Computed values

1T-NbTe₂ (#164) by SCAN => mean density of states in a window of roughly ±0.2 eV centred on E_F 0.608 states/eV per atom, ⟨v_F⟩ 4.875 10⁵ m/s